{"compound": "MoO2Cl2 adsorbed on W(110), with half a layer of O in threefold hollows (2×1)", "system": "coverage 0.88 per nm², intact", "method": "r2SCAN+rVV10", "remark": "not checked against measurements; partly dissociated, with a bond stretched by over 18%; at best metastable, as a reacted form is lower in r2SCAN+rVV10", "adsorption energy, negative when adsorption is favourable [eV]": -2.41}
{"compound": "a free-standing (111) film of 5 cation layers cut from cubic (fluorite, Fm-3m) CeO2", "system": "with 5 H2O taken up on each face per 51 Å² cell", "method": "r2SCAN+rVV10", "remark": "not checked against measurements; some molecules are loosely bound and turn easily; sensitive to the arrangement of H", "magnitude of the vacuum-level step across the film [eV]": 0.00, "shift in bulk-based ionization potential from the bare-slab value (averaged over both surfaces) [eV]": -0.39}
{"compound": "zinc-blende gallium arsenide", "system": "As-on-Ga antisite defect (As_{Ga}), charge state +2", "method": "r²SCAN", "remark": "such values missed their lab check; one k-point can split like atoms by about 0.3 eV", "ΔEB(As 3d) w.r.t. perfect bulk (initial-state approx., 1 atom, 0.0 Å from defect center) [eV]": 2.66, "mean initial-state As 3d binding energy shift of 4 atoms at 2.5 Å from the defect centre, relative to the pristine crystal [eV]": 1.23}
{"compound": "gas-phase ReO₃ fragmenting into ReO₂ and atomic oxygen", "method": "CCSD(T)//ωB97X-D3(BJ)", "remark": "not checked against measurements; some of this molecule's thresholds have a large triples correction", "bond dissociation energy at 0 K [eV]": 6.51}
{"compound": "gas-phase reaction MnCp(C2H4)(CO)2 → MnCp(CO)2 + C2H4", "method": "a collision-limit estimate on PBE0-D3(BJ)", "remark": "not checked against measurements; a ground state's spin is unsure", "upper bound on log10(k∞/s⁻¹) at 200 °C": 7.1, "upper bound on log10(k∞/s⁻¹) at 300 °C": 9.3, "upper bound on log10(k∞/s⁻¹) at 400 °C": 10.9}
{"compound": "clean AlN(10-10) surface", "system": "C atom (bonded to H and 2 C) of intact adsorbed acetylacetone (enol), adsorbate coverage of 1.08 per nm²", "method": "r2SCAN ΔSCF on r2SCAN+rVV10 geometries", "remark": "its lab check passed, but had no case like this; at best metastable, as a reacted form is lower", "BE(C 1s) relative to E_vac of the surface prior to adsorption (single-line experimental calibration) [eV]": 288.88}
{"compound": "gaseous Hf(O)H", "system": "name: hydridooxohafnium", "method": "ωB97X-D3(BJ)", "r(Hf-O) [Å]": 1.735, "r(Hf-H) [Å]": 1.864, "angle H-Hf-O [°]": 107}
{"compound": "monoclinic zirconia", "space_group": "P2₁/c", "system": "Ga at the Zr position (Ga_{Zr}), defects of charge -1 at 1×10²⁰ cm⁻³, 300 K, single-mode relaxation time approximation, no scattering by free electrons or holes", "method": "HSE06 (partly with r2SCAN force constants) + T-matrix and Boltzmann transport", "remark": "the same calculation in r2SCAN missed its lab check on dopants that give free carriers; the defect's scattering is probably a little low; the host's anharmonic force constants fit less well than usual", "phonon frequency at 50% thermal conductivity accumulation [THz]": 2.6, "cutoff phonon mean free path for 50% accumulation of κ_lat [nm]": 27}